At the HSE06 level, SrBiO$_2$Cl in P2$_1$/m shows a minimum atomic pair distance r$_{min}$ of 2.056 Å.
At the SCAN level, substitutional Pb on the Sn site (PbSn) in Ti$_6$PtSn$_2$ in P$\bar{6}$2m (substitution level 1/6) (remark: doubtful: it includes the strain energy of another functional's geometry) shows a substitution energy E$_{sub}$ of 0.62 eV.
According to BEEF-vdW, substitutional Se on the Cl site (SeCl) (site 3 of 6) in FeCl$_3$ in P1 (substitution level 1/24) has a net spin magnetization integrated over the cell of 1 μB and a largest atomic spin magnetic moment of 3.660 μB.
According to LDA, the neutral Al vacancy (VAl) (site 2 of 4) in Ga$_4$Al$_4$Se$_7$S in P3m1 (48 atoms per supercell, pure elements as reference) (remark: doubtful: it includes the strain energy of another functional's geometry) has a defect formation energy of 2.58 eV.
At the vdW-DF-C09 level, the (100) surface of LaHfNbN3 in P21/m (11.1 Å film) shows an E$_{vac}$ − E$_F$ of 2.69 eV.
According to r²SCAN, Cr$_2$Rh$_9$Co in P4/mmm has a DOS near E$_F$ (about ±0.4 eV) of 1.088 states/eV per atom, a DOS spin polarization near E$_F$ of 17.14 % and a largest atomic spin magnetic moment of 2.564 μB.
At the PET-OMAD-S (machine-learned potential) level, the (100) surface plane of SrZn$_2$Al$_2$ in I4/mmm (d$_{slab}$ = 4.2 Å) shows a surface energy γ of 0.97 J m⁻².
According to r²SCAN, Co substituting for Li in LiScHf2O6 in R3 (1 in 4) has a unit-cell edge length a of 5.337 Å, a lattice parameter c of 14.36 Å, a mean dopant–neighbour distance over the 3 closest atoms of 2.232 Å and a per-atom volume change ΔV/V$_0$ of 0.219 %.
According to PBEsol, substitutional Pt on the Ru site (PtRu) in C15 PuRu$_2$ (substitution level 1/16) (remark: doubtful) has a DOS near E$_F$ (about ±0.4 eV) of 2.244 states/eV per atom, a DOS spin polarization near E$_F$ of 61.53 %, a net spin magnetization integrated over the cell of 32.66 μB and a largest atomic spin magnetic moment of 4.601 μB.
At the HISS level, Sc$_7$NiI$_{12}$ in R$\bar{3}$ shows a calculated gap between the highest occupied and lowest unoccupied levels of 1.595 eV and a largest atomic spin magnetic moment of 0.779 μB.
According to PBEsol, a film with its surfaces parallel to the (110) planes of WRh (approximately 8 Å thick, {100} in cubic notation, with iridium replacing the outermost rhodium) has a calculated band gap of 0.00 eV.
At the HSE06 level, the (11$\bar{2}$0) surface plane of NbCu$_2$ in P6/mmm (d$_{slab}$ = 8.5 Å) shows an E$_{vac}$ − E$_F$ of 4.67 eV.
At the MS-B86bl level, the (10-10) surface of RhSn in P63/mmc (10.1 Å film) shows an E$_{vac}$ − E$_F$ of 4.11 eV.
At the LDA level, the (100) surface of CuZn2Al in Pmmn (6.4 Å film) shows a DOS near E$_F$ (about ±0.2 eV) of 0.326 states/eV per atom.
According to r²SCAN, neutral interstitial Y (Y$_{i}$) in Y$_3$PtAl$_3$Si$_2$ in P$\bar{6}$2m (27-atom supercell) has a largest atomic shift in the host crystal of 0.699 Å.
At the r²SCAN level, S substituting for P in CaNi4AsP2 in P4/mmm (1 in 8) shows a substitution energy E$_{sub}$ of 0.26 eV.